[DFT-PBEsol] W₁₀CuAg (Immm): formation energy = 0.4 eV/atom
[DFT (r2SCAN)] SrCaSb4 (P-1): formation energy = -0.8 eV/atom